When the etch step (*Ge)GeF3 + HF(g) + H2O(g) → *GeH + GeF4(g) + H2O(g) (HF breaking the last Ge-Ge back bond, with H2O as the proton's relay; once the site has reacted with 2 HF) on Ge(111), with one H on each top Ge atom (1.25 nm² cell) is calculated with rev-vdW-DF2//r2SCAN+rVV10 (remark: r2SCAN+rVV10 missed its lab check on barriers; a barrierless path may exist; a lower path may exist; other bonds change too), the E(TS) − E(adsorbed reactants) is 1.95 eV and the E_TS (relative to separated reactants) is 1.00 eV.
When the reaction O-H* + O-Al(OiPr)2* → (O)2Al(OiPr)* + iPrOH (later ligand exchange; following O-H* + Al(OiPr)3 → O-Al(OiPr)2* + iPrOH; the grafted Al is bonded to one O and one OH of the surface) on amorphous SiO2 with 4.1 OH per nm² (1.45 nm² cell) is calculated with HSE06-D3(BJ)//r2SCAN+rVV10 with a CCSD(T) cluster correction (remark: r2SCAN+rVV10 missed its lab check on barriers; one patch of a glass that a learned potential made), the E_a is 0.19 eV, the reverse barrier height measured from the adsorbed product state is 0.40 eV and the overall energy barrier including desorption (largest rise from any state to a subsequent one) is 1.89 eV.
We ran r2SCAN on r2SCAN+rVV10 geometries on the reaction Al-O + NH3 → Al-NH2 + H-O of one molecule with one Al-O bond in amorphous Al3O3N network (one 1.98 Å Al-O bond singled out for a low TS, attacked Al center bearing 4 O and 1 N, outgoing O attached to 3 Al with its other bonds 89° and 138° from the one that breaks) (remark: barely checked against measurements; a learned potential made the glass; other bonds change too; probably about 0.2 eV too low, to judge by coupled cluster on molecules; the search is unsure in glasses with a metal; includes the molecule's move from another atom, where it may react more easily; the attacked bond doesn't fully break; a higher saddle may lie on the way) and found that its barrier height from the molecule's lowest-energy configuration adjacent to the bond is 0.58 eV.
We ran HSE06-D3(BJ)//r2SCAN+rVV10 on the reaction AlMe2(OiPr) → AlMe(OiPr)* + Me* (dissociative adsorption) on bare monoclinic HfO2(-111) (1.31 nm² cell) (remark: r2SCAN+rVV10 missed its lab check on barriers; a lower path may exist) and found that its E(TS) − E(adsorbed reactants) is 0.58 eV, its energy of the transition state with respect to the infinitely separated reactants is -3.00 eV and its activation barrier for the reverse reaction is 0.32 eV.